transition-state theory on r²SCAN+rVV10 run on methylated amorphous SiO2 (a model of SiOCH), with 2.8 Si-CH3 and 1.4 OH per nm², reaction [C4H10O3Si]H* + Ru(EtCp)2 → [C4H10O3Si]Ru(EtCp)* + EtCpH (Ru(EtCp)2 = bis(ethylcyclopentadienyl)ruthenium) at a full inhibitor layer of butyltrihydroxysilane (bound by Si(nBu)(OH)3 → SiC4H11O3* + H*; 2.8 per nm²), 1.45 nm² cell, gas at 10 Pa (remark: not checked against measurements; one patch of a glass that a learned potential made; the slab may have a lower form; with estimated vibrations) finished: log10[k_des(product) (s⁻¹)] at 250 °C = 5.3, base-10 logarithm of the reactive sticking coefficient, 250 °C = -20.6
rev-vdW-DF2 run on CH2NH* → CHNH* + H* on the Mo/N-terminated β-Mo2N(001) surface (remark: not checked against measurements) finished: reaction energy E_rxn, non-interacting separate adsorbates = -0.03 eV